{"compound": "Si(100)-(2×1) slab fully I-capped at the dimers, one I per dimer atom", "system": "etch step (*Si)2(*SiI)SiI + I2(g) → (*Si)2SiI2 + *SiI2 (I2 breaking the Si-Si dimer bond), 1.18 nm² slab cell", "method": "transition-state theory on rev-vdW-DF2//r2SCAN+rVV10", "remark": "r2SCAN+rVV10 missed its lab check on barriers; a lower path may exist; includes the strain of a crowded layer", "log10 of the rate of crossing the barrier in s⁻¹ (from the gas at 1 Torr, per free site, 25 °C)": -39.8, "log10 of the rate of crossing the barrier in s⁻¹ (from the gas at 1 Torr, per free site, 250 °C)": -21.9, "log10 of the rate of crossing the barrier in s⁻¹ (from the gas at 1 Torr, per free site, 600 °C)": -12.2, "log10 of the rate constant of crossing the barrier in s⁻¹ (from the adsorbed state, 25 °C)": -34.5, "log10 of the rate constant of crossing the barrier in s⁻¹ (from the adsorbed state, 250 °C)": -14.3, "log10 of the rate constant of crossing the barrier in s⁻¹ (from the adsorbed state, 600 °C)": -3.5}